Simulation summary

compound  case  theory  remark  adsorption energy, with more negative values meaning stronger binding [eV]  adsorption energy difference from the bare surface (positive if weaker) [eV]
NO adsorbed on Rh(111) with an Cl precoverage of 6.0 nm⁻²  surface cell area 1.01 nm²  rev-vdW-DF2  this method missed its lab check on clean surfaces  -2.29  0.39